First-principles data

YScS3 (Pnma), Sn on Sc's site | the study of a defect in HSE06 (with r²SCAN's lattice and size correction) | Sn's donor level below the conduction-band bottom, by HSE06: 1.02 eV | defect's acceptor level by HSE06, above the valence-band top: 1.78 eV | defect's deepest level by HSE06, from the nearer band edge: 1.02 eV